Calculated properties

CsNaPtF6 (P312) by r2SCAN shifted to the HSE06 gap => photon energy at which the direct absorption coefficient reaches 1 μm⁻¹ 5.13 eV, theoretical excess of the optical onset over the energy gap 0.05 eV, photon energy at which the direct absorption coefficient reaches 10 μm⁻¹ 7.63 eV, optical absorption coefficient for vertical transitions at a wavelength of 589 nm 0.00 per μm, ideal solar conversion efficiency of a 0.5 micron thick PV cell without phonon-assisted absorption 0.0 %
ClOPaS (R3m) by r2SCAN+rVV10 shifted to the HSE06 gap => photon energy at which the direct absorption coefficient reaches 1 μm⁻¹ 3.01 eV, theoretical excess of the optical onset over the energy gap 0.22 eV, photon energy at which the direct absorption coefficient reaches 10 μm⁻¹ 3.09 eV, optical absorption coefficient for vertical transitions at a wavelength of 589 nm 0.00 per μm, ideal solar conversion efficiency of a 0.5 micron thick PV cell without phonon-assisted absorption 4.1 %
barium titanium niobium oxide BaTiNb₂O₈ (C2/m) by r2SCAN shifted to the HSE06 gap => photon energy at which the direct absorption coefficient reaches 1 μm⁻¹ 4.81 eV, theoretical excess of the optical onset over the energy gap 0.28 eV, photon energy at which the direct absorption coefficient reaches 10 μm⁻¹ 5.10 eV, optical absorption coefficient for vertical transitions at a wavelength of 589 nm 0.00 per μm, ideal solar conversion efficiency of a 0.5 micron thick PV cell without phonon-assisted absorption 0.0 %
C₈H₉NS (P2₁/c) by r2SCAN+rVV10 shifted to the HSE06 gap => photon energy at which the direct absorption coefficient reaches 1 μm⁻¹ 4.11 eV, theoretical excess of the optical onset over the energy gap 0.05 eV, photon energy at which the direct absorption coefficient reaches 10 μm⁻¹ 4.30 eV, optical absorption coefficient for vertical transitions at a wavelength of 589 nm 0.00 per μm, ideal solar conversion efficiency of a 0.5 micron thick PV cell without phonon-assisted absorption 0.0 %
C10H8N2O3S (P-1) by r2SCAN+rVV10 shifted to the HSE06 gap => photon energy at which the direct absorption coefficient reaches 1 μm⁻¹ 3.79 eV, theoretical excess of the optical onset over the energy gap 0.04 eV, photon energy at which the direct absorption coefficient reaches 10 μm⁻¹ 3.94 eV, optical absorption coefficient for vertical transitions at a wavelength of 589 nm 0.00 per μm, ideal solar conversion efficiency of a 0.5 micron thick PV cell without phonon-assisted absorption 0.3 %
potassium lead lanthanum bromide KPbLaBr₆ (P-31c) by r2SCAN+rVV10 shifted to the HSE06 gap => photon energy at which the direct absorption coefficient reaches 1 μm⁻¹ 5.20 eV, theoretical excess of the optical onset over the energy gap 0.05 eV, photon energy at which the direct absorption coefficient reaches 10 μm⁻¹ 5.75 eV, optical absorption coefficient for vertical transitions at a wavelength of 589 nm 0.00 per μm, ideal solar conversion efficiency of a 0.5 micron thick PV cell without phonon-assisted absorption 0.0 %
Ac2ZnTiO6 (P4mm) by r2SCAN shifted to the HSE06 gap => photon energy at which the direct absorption coefficient reaches 1 μm⁻¹ 4.63 eV, theoretical excess of the optical onset over the energy gap 1.01 eV, photon energy at which the direct absorption coefficient reaches 10 μm⁻¹ 5.04 eV, optical absorption coefficient for vertical transitions at a wavelength of 589 nm 0.00 per μm, ideal solar conversion efficiency of a 0.5 micron thick PV cell without phonon-assisted absorption 0.0 %
ClHIn (I4/mmm) by r2SCAN+rVV10 shifted to the HSE06 gap => photon energy at which the direct absorption coefficient reaches 1 μm⁻¹ 3.53 eV, theoretical excess of the optical onset over the energy gap 0.06 eV, photon energy at which the direct absorption coefficient reaches 10 μm⁻¹ 3.57 eV, optical absorption coefficient for vertical transitions at a wavelength of 589 nm 0.00 per μm, ideal solar conversion efficiency of a 0.5 micron thick PV cell without phonon-assisted absorption 1.1 %
potassium chromium chloride K₅CrCl₈ (Cmmm) by r2SCAN+U+rVV10 shifted to the HSE06 gap => photon energy at which the direct absorption coefficient reaches 1 μm⁻¹ 4.57 eV, theoretical excess of the optical onset over the energy gap 0.30 eV, photon energy at which the direct absorption coefficient reaches 10 μm⁻¹ 4.79 eV, optical absorption coefficient for vertical transitions at a wavelength of 589 nm 0.00 per μm, ideal solar conversion efficiency of a 0.5 micron thick PV cell without phonon-assisted absorption 0.0 %
RbGdCl4 (P2/c) by r2SCAN+rVV10 shifted to the HSE06 gap => photon energy at which the direct absorption coefficient reaches 1 μm⁻¹ 6.27 eV, theoretical excess of the optical onset over the energy gap 0.17 eV, photon energy at which the direct absorption coefficient reaches 10 μm⁻¹ 7.62 eV, optical absorption coefficient for vertical transitions at a wavelength of 589 nm 0.00 per μm, ideal solar conversion efficiency of a 0.5 micron thick PV cell without phonon-assisted absorption 0.0 %
nickel molybdenum oxide NiMoO₄ (Cmcm) by r2SCAN+U shifted to the HSE06 gap => photon energy at which the direct absorption coefficient reaches 1 μm⁻¹ 4.79 eV, theoretical excess of the optical onset over the energy gap 0.13 eV, photon energy at which the direct absorption coefficient reaches 10 μm⁻¹ 4.91 eV, optical absorption coefficient for vertical transitions at a wavelength of 589 nm 0.00 per μm, ideal solar conversion efficiency of a 0.5 micron thick PV cell without phonon-assisted absorption 0.0 %
CoIMnO₆ (P-31c) by r2SCAN+U shifted to the HSE06 gap => photon energy at which the direct absorption coefficient reaches 1 μm⁻¹ 3.56 eV, theoretical excess of the optical onset over the energy gap 0.20 eV, photon energy at which the direct absorption coefficient reaches 10 μm⁻¹ 3.60 eV, optical absorption coefficient for vertical transitions at a wavelength of 589 nm 0.00 per μm, ideal solar conversion efficiency of a 0.5 micron thick PV cell without phonon-assisted absorption 1.1 %
AsAuO₄ (C2/c) by r2SCAN shifted to the HSE06 gap => photon energy at which the direct absorption coefficient reaches 1 μm⁻¹ 3.93 eV, theoretical excess of the optical onset over the energy gap 0.21 eV, photon energy at which the direct absorption coefficient reaches 10 μm⁻¹ 4.34 eV, optical absorption coefficient for vertical transitions at a wavelength of 589 nm 0.00 per μm, ideal solar conversion efficiency of a 0.5 micron thick PV cell without phonon-assisted absorption 0.1 %
trigonal Na₄O₁₂Ti₅ by r2SCAN shifted to the HSE06 gap => photon energy at which the direct absorption coefficient reaches 1 μm⁻¹ 4.31 eV, theoretical excess of the optical onset over the energy gap 0.10 eV, photon energy at which the direct absorption coefficient reaches 10 μm⁻¹ 4.57 eV, optical absorption coefficient for vertical transitions at a wavelength of 589 nm 0.00 per μm, ideal solar conversion efficiency of a 0.5 micron thick PV cell without phonon-assisted absorption 0.0 %
cesium nickel fluoride Cs₄Ni₃F₁₀ (Cmce) by r2SCAN+U shifted to the HSE06 gap => photon energy at which the direct absorption coefficient reaches 1 μm⁻¹ 6.26 eV, theoretical excess of the optical onset over the energy gap 0.04 eV, photon energy at which the direct absorption coefficient reaches 10 μm⁻¹ 7.03 eV, optical absorption coefficient for vertical transitions at a wavelength of 589 nm 0.00 per μm, ideal solar conversion efficiency of a 0.5 micron thick PV cell without phonon-assisted absorption 0.0 %
AlCuO₈S₂ (C2/m) by r2SCAN shifted to the HSE06 gap => photon energy at which the direct absorption coefficient reaches 1 μm⁻¹ 5.66 eV, theoretical excess of the optical onset over the energy gap 0.80 eV, photon energy at which the direct absorption coefficient reaches 10 μm⁻¹ 7.11 eV, optical absorption coefficient for vertical transitions at a wavelength of 589 nm 0.00 per μm, ideal solar conversion efficiency of a 0.5 micron thick PV cell without phonon-assisted absorption 0.0 %
calcium magnesium zinc fluoride CaMgZnF₆ (P-31c) by r2SCAN shifted to the HSE06 gap => photon energy at which the direct absorption coefficient reaches 1 μm⁻¹ 9.03 eV, theoretical excess of the optical onset over the energy gap 0.94 eV, photon energy at which the direct absorption coefficient reaches 10 μm⁻¹ 9.51 eV, optical absorption coefficient for vertical transitions at a wavelength of 589 nm 0.00 per μm, ideal solar conversion efficiency of a 0.5 micron thick PV cell without phonon-assisted absorption 0.0 %
Ba2Gd2O5 (P4mm) by r2SCAN shifted to the HSE06 gap => photon energy at which the direct absorption coefficient reaches 1 μm⁻¹ 4.54 eV, theoretical excess of the optical onset over the energy gap 0.65 eV, photon energy at which the direct absorption coefficient reaches 10 μm⁻¹ 5.34 eV, optical absorption coefficient for vertical transitions at a wavelength of 589 nm 0.00 per μm, ideal solar conversion efficiency of a 0.5 micron thick PV cell without phonon-assisted absorption 0.0 %
HI₅Li₄ (Cm) by r2SCAN shifted to the HSE06 gap + spin-orbit coupling => photon energy at which the direct absorption coefficient reaches 1 μm⁻¹ 3.86 eV, theoretical excess of the optical onset over the energy gap 0.16 eV, photon energy at which the direct absorption coefficient reaches 10 μm⁻¹ 4.21 eV, optical absorption coefficient for vertical transitions at a wavelength of 589 nm 0.00 per μm, ideal solar conversion efficiency of a 0.5 micron thick PV cell without phonon-assisted absorption 0.2 %
natrochalcite-type Co₂H₃Mo₂NaO₁₀ by r2SCAN+U shifted to the HSE06 gap => photon energy at which the direct absorption coefficient reaches 1 μm⁻¹ 4.13 eV, theoretical excess of the optical onset over the energy gap 0.14 eV, photon energy at which the direct absorption coefficient reaches 10 μm⁻¹ 4.35 eV, optical absorption coefficient for vertical transitions at a wavelength of 589 nm 0.00 per μm, ideal solar conversion efficiency of a 0.5 micron thick PV cell without phonon-assisted absorption 0.0 %
SrAg2PbCl6 (R-3) by r2SCAN+rVV10 shifted to the HSE06 gap => photon energy at which the direct absorption coefficient reaches 1 μm⁻¹ 4.84 eV, theoretical excess of the optical onset over the energy gap 0.33 eV, photon energy at which the direct absorption coefficient reaches 10 μm⁻¹ 4.90 eV, optical absorption coefficient for vertical transitions at a wavelength of 589 nm 0.00 per μm, ideal solar conversion efficiency of a 0.5 micron thick PV cell without phonon-assisted absorption 0.0 %
HfMoO4 (I41/amd) by r2SCAN+U shifted to the HSE06 gap => photon energy at which the direct absorption coefficient reaches 1 μm⁻¹ 3.80 eV, theoretical excess of the optical onset over the energy gap 0.67 eV, photon energy at which the direct absorption coefficient reaches 10 μm⁻¹ 4.44 eV, optical absorption coefficient for vertical transitions at a wavelength of 589 nm 0.00 per μm, ideal solar conversion efficiency of a 0.5 micron thick PV cell without phonon-assisted absorption 0.3 %
Rb2TeF6 (I4/m) by r2SCAN shifted to the HSE06 gap => photon energy at which the direct absorption coefficient reaches 1 μm⁻¹ 5.53 eV, theoretical excess of the optical onset over the energy gap 0.07 eV, photon energy at which the direct absorption coefficient reaches 10 μm⁻¹ 5.54 eV, optical absorption coefficient for vertical transitions at a wavelength of 589 nm 0.00 per μm, ideal solar conversion efficiency of a 0.5 micron thick PV cell without phonon-assisted absorption 0.0 %
HgNaO₄P (Cmcm) by r2SCAN shifted to the HSE06 gap => photon energy at which the direct absorption coefficient reaches 1 μm⁻¹ 4.62 eV, theoretical excess of the optical onset over the energy gap 1.30 eV, photon energy at which the direct absorption coefficient reaches 10 μm⁻¹ 5.12 eV, optical absorption coefficient for vertical transitions at a wavelength of 589 nm 0.00 per μm, ideal solar conversion efficiency of a 0.5 micron thick PV cell without phonon-assisted absorption 0.0 %
HO₂Sm (P2₁/m) by r2SCAN shifted to the HSE06 gap (remark: 4f levels left out) => photon energy at which the direct absorption coefficient reaches 1 μm⁻¹ 5.99 eV, theoretical excess of the optical onset over the energy gap 0.51 eV, photon energy at which the direct absorption coefficient reaches 10 μm⁻¹ 6.30 eV, optical absorption coefficient for vertical transitions at a wavelength of 589 nm 0.00 per μm, ideal solar conversion efficiency of a 0.5 micron thick PV cell without phonon-assisted absorption 0.0 %
rubidium potassium lead fluoride Rb₂KPb₂F₇ (C2/m) by r2SCAN shifted to the HSE06 gap + spin-orbit coupling => photon energy at which the direct absorption coefficient reaches 1 μm⁻¹ 4.79 eV, theoretical excess of the optical onset over the energy gap 0.17 eV, photon energy at which the direct absorption coefficient reaches 10 μm⁻¹ 4.87 eV, optical absorption coefficient for vertical transitions at a wavelength of 589 nm 0.00 per μm, ideal solar conversion efficiency of a 0.5 micron thick PV cell without phonon-assisted absorption 0.0 %
KLuMo2O8 (Pbcn) by r2SCAN shifted to the HSE06 gap => photon energy at which the direct absorption coefficient reaches 1 μm⁻¹ 5.17 eV, theoretical excess of the optical onset over the energy gap 0.19 eV, photon energy at which the direct absorption coefficient reaches 10 μm⁻¹ 5.43 eV, optical absorption coefficient for vertical transitions at a wavelength of 589 nm 0.00 per μm, ideal solar conversion efficiency of a 0.5 micron thick PV cell without phonon-assisted absorption 0.0 %
C₈H₁₀Cd₂N₄O₁₀S (P-1) by r2SCAN+rVV10 shifted to the HSE06 gap => photon energy at which the direct absorption coefficient reaches 1 μm⁻¹ 5.23 eV, theoretical excess of the optical onset over the energy gap 0.05 eV, photon energy at which the direct absorption coefficient reaches 10 μm⁻¹ 5.24 eV, optical absorption coefficient for vertical transitions at a wavelength of 589 nm 0.00 per μm, ideal solar conversion efficiency of a 0.5 micron thick PV cell without phonon-assisted absorption 0.0 %
IMnO₂Sr (Cmcm) by r2SCAN+U shifted to the HSE06 gap => photon energy at which the direct absorption coefficient reaches 1 μm⁻¹ 4.22 eV, theoretical excess of the optical onset over the energy gap 0.65 eV, photon energy at which the direct absorption coefficient reaches 10 μm⁻¹ 4.95 eV, optical absorption coefficient for vertical transitions at a wavelength of 589 nm 0.00 per μm, ideal solar conversion efficiency of a 0.5 micron thick PV cell without phonon-assisted absorption 0.4 %
RbKPb2F6 (Amm2) by r2SCAN shifted to the HSE06 gap + spin-orbit coupling => photon energy at which the direct absorption coefficient reaches 1 μm⁻¹ 4.36 eV, theoretical excess of the optical onset over the energy gap 0.03 eV, photon energy at which the direct absorption coefficient reaches 10 μm⁻¹ 4.89 eV, optical absorption coefficient for vertical transitions at a wavelength of 589 nm 0.00 per μm, ideal solar conversion efficiency of a 0.5 micron thick PV cell without phonon-assisted absorption 0.0 %
type III GdKO₁₂P₄ by r2SCAN shifted to the HSE06 gap => photon energy at which the direct absorption coefficient reaches 1 μm⁻¹ 7.50 eV, theoretical excess of the optical onset over the energy gap 0.11 eV, photon energy at which the direct absorption coefficient reaches 10 μm⁻¹ 9.84 eV, optical absorption coefficient for vertical transitions at a wavelength of 589 nm 0.00 per μm, ideal solar conversion efficiency of a 0.5 micron thick PV cell without phonon-assisted absorption 0.0 %
BiO₁₄P₅ (Pnma) by r2SCAN shifted to the HSE06 gap => photon energy at which the direct absorption coefficient reaches 1 μm⁻¹ 7.08 eV, theoretical excess of the optical onset over the energy gap 0.06 eV, photon energy at which the direct absorption coefficient reaches 10 μm⁻¹ 7.13 eV, optical absorption coefficient for vertical transitions at a wavelength of 589 nm 0.00 per μm, ideal solar conversion efficiency of a 0.5 micron thick PV cell without phonon-assisted absorption 0.0 %